Simulation summary

[r²SCAN] wurtzite aluminum nitride (P63mc, no. 186), interstitial N paired with interstitial H (N_i–H_i), charge +1, C1 symmetry, atom: the defect's H, with 1 N as neighbours: on-site force constant (stiffest axis, with all other atoms held) = 35.0 eV/Å², on-site force constant (middle axis, with all other atoms held) = 8.05 eV/Å², on-site force constant (softest axis, with all other atoms held) = 4.06 eV/Å², harmonic zero-point energy with H less that with D = 99 meV